DFT results

When tetragonal TaK2RbSe4 in I-42m is calculated with AM05, the theoretical band gap is 2.23 eV.
We ran r2SCAN on hexagonal InAuZr in P-6m2 and found that its density is 10.96 g/cm³ and its mean distance to the nearest neighbour is 2.856 Å.
We ran PBEsol on tetragonal Ni2HfSi2 in I4/mmm (under 10 GPa) and found that its lowest optical phonon at the zone centre (negative if imaginary) is 156.4 cm⁻¹.
We ran HSE06 on RbTlHfF6 in P312 and found that its theoretical band gap is 6.16 eV.